Calculated properties

4H-SiC(000-1) fully terminated with H, one per surface C atom, etch step (*Si)3CH + Cl(g) → (*Si)3C• + HCl(g) (Cl• taking H), 0.98 nm² cell
functional: HSE06-D3(BJ)//r²SCAN+rVV10
remark: not checked against measurements; its electronic state is in doubt; on the hexagonally stacked one of this polytype's two terraces; the gas has taken charge in one state, which semilocal DFT tends to put too low; without the halogen atom's spin-orbit coupling
adsorption energy of the unreacted molecule (negative = exothermic): -0.79 eV

clean AlN(000-1)-(2×2) surface with Al adatoms, reaction GeH4(g) → GeH3* + H* (dissociative adsorption; GeH3 goes to the Al adatom and H to the N rest atom) at an adatom and the nearest rest atom (bare Al and bare N), 1.00 nm² cell
functional: r²SCAN+rVV10
remark: other bonds change too; the product isn't quite the equation's
ΔE_ZPE of the product state, referenced to the separated reactants: 0.09 eV

α-Al₂O₃ (R-3c), N atom occupying an O lattice site complexed with a Si atom occupying an Al lattice site, charge -1, spin 1/2, about C1 symmetry, nucleus: Si with 1 N at 1.68 Å and 2 O at 1.76 to 1.77 Å, part of the defect and with the most spin
functional: DD-PBE0 on HSE06 geometries
remark: this charge is never the stable one
spin density integrated over the atom's Voronoi cell: 0.536 electrons

ZnO (P6₃mc), wurtzite structure, in biaxial tension in (0001), equal strains in the plane, free along its normal
functional: r2SCAN
E_strain at 6.5% biaxial strain: 59.7 meV/atom
E_strain at 7% biaxial strain: 61.7 meV/atom
E_strain at 8% biaxial strain: 66.4 meV/atom

non-crystalline In–Ga–Zn oxide with [In]:[Ga]:[Zn] = 3:1:1, O atom (of a hydroxyl; neighbours In at 2.12 Å (which has 6 O), In at 2.25 Å (5 O), In at 2.61 Å (6 O); H at 0.978 Å; 0.98 Å from the defect) at an O vacancy holding two H (charge +2; as one H on metal and a hydroxyl; the missing O was bonded to 1 In and 2 Ga; nearest metals Ga at 1.9 Å, Ga at 2.2 Å, In at 2.8 Å, In at 3.4 Å and In at 3.5 Å)
functional: LAK on r²SCAN geometries
remark: such values missed their lab check; a learned potential made the glass
¹⁷O quadrupole coupling constant (C_Q): -5.48 MHz
asymmetry η_Q of the quadrupole coupling tensor: 0.27

SrTiO₃ in the cubic Pm-3m structure with 3.7% of the Ti atoms replaced by Nb (6.2×10²⁰ cm⁻³), periodic array of neutral dopants, at the undoped r2SCAN lattice, no spin-orbit coupling
functional: TASK on r²SCAN geometries
remark: the same calculation in HSE06 missed its lab check; forms that distort the whole host were lower
m*_e,opt of the undoped host in the RBA at matched carrier density: 0.748 m₀
rigid-band unscreened plasma energy of the pristine host at equal electron density: 1.07 eV

diamond cubic Si (Fd-3m), Sb on Si's site next to interstitial F, net spin 0 μB at charge +2 and 1 μB at charge +1
functional: DD-r²SCAN
remark: one charge is never the lowest (negative U); the pair isn't bound at some charges; from an extrapolated curve; such values missed their lab check
E_rel (q = +1, from the q = +2 geometry): 0.09 eV
Huang–Rhys factor in charge state +1, starting from the geometry of charge state +2: 5.8

amorphous In-Zn mixed oxide with a molar In-to-Zn ratio of 2:1, In atom (bonded to 6 O; 3.80 Å from the defect) at an O vacancy holding two H (charge +2; as one H on metal and a hydroxyl; the missing O was bonded to 4 In; nearest metals In at 1.9 Å, In at 2.0 Å, In at 2.4 Å, In at 2.6 Å and In at 3.3 Å)
functional: r2SCAN
remark: such values missed their lab check, which had only other elements; a learned potential made the glass; includes a lasting rearrangement of the glass; the sign means little, as η is near 1
¹¹⁵In quadrupolar coupling constant C_Q: 197 MHz
asymmetry η_Q of the quadrupole coupling tensor: 0.93